DFT results

crystal & space group & functional & result \\
\hline
Na2Ge(OH)6 & P-3 & r²SCAN+rVV10 & average volume per atom 9 Å³/atom \\
Tl2HgSiSe4 & No. 121 & r²SCANh, of the electrons alone, at long wavelengths & optical anisotropy Δn 0.195; index of refraction 2.801 \\
CsS3 & No. 2 & r²SCAN & total magnetic moment per atom 0.0 μB per atom \\
BiInSe3 & No. 160 & r²SCAN's bands fitted to HSE06's (with spin-orbit coupling) & E_g used (HSE06+SOC) 0.64 eV \\